Calculated properties

DFT (r2SCAN) gives NiS (space group Pm3̄m, #221) a shear modulus of 48 GPa and an elastic modulus (E) of 124 GPa.
DFT (r2SCAN) predicts that the (111) facet of alumotantite (AlTaO₄) has a surface energy per unit area of 1.5 J/m^2.
r2SCAN+rVV10 gives Cs2AgNbTe4 (space group P-1) a volume per atom of 39 Å³ per atom.
hybrid DFT (HSE06) gives tetragonal LiBO₂ (temperature: 300, grain: 20) a lattice thermal conductivity along the c axis at 300 K (BTE, HSE06) of 38.21 W m-1 K-1.
PBE0 predicts that Ra6TmAc(BO3)6 (space group R-3) has a formation energy per atom of -2.9 eV/atom.
DFT (r2SCAN) gives V4Mo (space group R-3m) a ρ_calc of 7.23 g/cm³, an E_coh of 4.93 eV/atom and a Fermi-level density of states of 1.23 per eV per atom.
DFT (r2SCAN) gives BaMgAs₂ (space group Imm2, #44) a volume per atom of 27 Å³ per atom.
DFT (r2SCAN) gives Te₇Se₂(100) (space group P2/c, #13) a surface energy per unit area of 0.1 J/m^2.
r2SCAN+U predicts that inverse spinel NiAl₂O₄(001) (space group Imma, #74) has an IP of 8.5 eV.
DFT (r2SCAN) predicts that Ruddlesden-Popper Ba₂ZrO₄ (space group I4/mmm, #139) has a bulk modulus B of 116 GPa.
r2SCAN+rVV10 predicts that the (100) surface of NdBiBr (space group P4/nmm) has a WF of 3.6 eV.
HSE06+D3 gives Se₈S (space group P1, #1) (remark: relaxed again to a volume 13% smaller than its try's) a wavenumber of the strongest Raman band above 50 cm⁻¹ at the HSE06 level of 246 cm⁻¹, a HSE06-calculated scattering efficiency S of the strongest Raman band above 50 cm⁻¹ of 10179.4 10⁻⁹ per cm and steradian, a HSE06 differential Raman cross section per unit volume summed over all non-LO lines above 50 cm⁻¹ of 39889.8 10⁻⁹ per cm and steradian, a fraction of the total integrated Raman intensity in the strongest peak (HSE06) of 26 % and a maximum phonon frequency ω_max at Γ (HSE06, no NAC) of 350 cm⁻¹.